Calculated properties

HSE06 predicts that Bi substituting for Sb ($\mathrm{Bi_{Sb}}$) in Mg$_2$InSbN$_4$ (#31) (1 in 4) (remark: doubtful: it includes the strain energy of another functional's geometry) has a substitution energy of 2.10 eV.

PET-MAD-S 1.6 (machine-learned potential) gives Ti$_8$Al$_7$Ge (#74) (far pair) an interaction energy of the pair (negative for attraction) of 0.041 eV.

PBE0 gives a neutral Sb vacancy ($\mathrm{V_{Sb}}$) (site 3 of 3) in Ga$_6$AlSb$_7$ (#146) (28-atom cell) a largest spin moment on one atom of 0.059 μB.

LDA gives the (101) surface of BaCaAsF (P4/nmm) (8.4 Å film) (remark: doubtful: the cells may differ in a second way, such as a distortion that only some of them made, so their differences needn't come from the stated change) an ionization energy of 3.64 eV.

HSE06 predicts that the (11$\bar{2}$0) face of Cs$_4$BeP$_2$ (#166) (14.9 Å film) has a computed band gap of 1.03 eV.

HSE06 predicts that the (001) face of scheelite YLF (10.7 Å film) has an ionization energy of 10.32 eV.

optPBE-vdW gives InGa$_4$P$_2$Sb$_3$ (#8) a density of states within about 0.4 eV of the Fermi level of 0.054 states/eV per atom.

HSE06 gives VNi$_5$ (#12) a density of states within about 0.2 eV of the Fermi level of 0.525 states/eV per atom.

r2SCAN+rVV10 predicts that a sheet of In2TeSe (P-3m1) (1 layer) (remark: doubtful: it includes the strain energy of another functional's geometry) has an energy of formation of -0.47 eV/atom.

r²SCAN gives the (11$\bar{2}$0) face of Nb$_4$InC$_2$Se (#187) (8.1 Å film) a mean distance to the nearest neighbour of 2.310 Å, a distance between the film's outermost nuclei of 7.617 Å and a shortest distance between two atoms of 2.059 Å.

SevenNet-0+D3(BJ) (machine-learned potential) gives BaSrAl$_4$O$_8$ (#1) a volume of 14.5 Å³/atom.

r²SCAN gives Ruddlesden–Popper potassium tetrafluoronickelate(II) (remark: not the ground state) a largest spin moment on one atom of 1.729 μB. In experiments on it, the ordered moment is 2 μB (K2NiF4 type, for Ni).